Calculated properties

Cu3SiO4 in I-42m | r2SCAN | energy of formation -1.37 eV per atom
CuGaSnS₄ in I4̄, No. 82 | r2SCAN | energy of formation -0.59 eV per atom
Ba₂SrWO₆ in Fm3̄m, No. 225 | r2SCAN | energy of formation -2.97 eV per atom
SbI₃Br₂Cl₆ in P1̄, No. 2 | r2SCAN+rVV10 | energy of formation -0.53 eV per atom
Heusler ScPd2Sn in Fm-3m | r2SCAN | energy of formation -0.89 eV per atom
TcNi in P4/mmm, No. 123 | r2SCAN | energy of formation 0.05 eV per atom
Sr₄GeBr₄ in C2/m, No. 12 | r2SCAN | energy of formation -1.85 eV per atom
V2O(PO4) in I41/amd | r2SCAN | energy of formation -2.54 eV per atom
VMoO₅ in P4/n, No. 85 | r2SCAN+U+rVV10 | energy of formation -2.13 eV per atom
Ba2Ru3O10 in C2/m | r2SCAN | energy of formation -1.66 eV per atom
TiAg₃ in P4/nmm, No. 129 | r2SCAN | energy of formation -0.03 eV per atom
V₈Co in R3̄, No. 148 | r2SCAN | energy of formation -0.05 eV per atom
Hf₅Co in Cmcm, No. 63 | r2SCAN | energy of formation -0.03 eV per atom
Ba₃Ru₂O₇ in I4/mmm, No. 139 | r2SCAN | energy of formation -2.19 eV per atom
LuFe₂ in P6₃/mmc, No. 194 | r2SCAN | energy of formation -0.04 eV per atom
SrLa₄H₁₀ in R3̄m, No. 166 | r2SCAN | energy of formation -0.71 eV per atom
Ca₆ZrO₈ in Fm3̄m, No. 225 | r2SCAN | energy of formation -3.33 eV per atom
NaPd₅Si₂ in I4/mmm, No. 139 | r2SCAN | energy of formation -0.40 eV per atom
Zr₂Fe₃Al in P6₃/mmc, No. 194 | r2SCAN | energy of formation -0.31 eV per atom
InAl(BO₃)₂ in R3̄, No. 148 | r2SCAN | energy of formation -2.63 eV per atom
La₅Ti₂O₁₂ in C2/m, No. 12 | r2SCAN | energy of formation -3.52 eV per atom
Sc₄FeAl₃ in P4/mmm, No. 123 | r2SCAN | energy of formation -0.36 eV per atom
In2GeTe4 in I-4 | r2SCAN+rVV10 | energy of formation -0.22 eV per atom
Mg₅O₄(OH)₂ in R3̄m, No. 166 | r2SCAN+rVV10 | energy of formation -2.58 eV per atom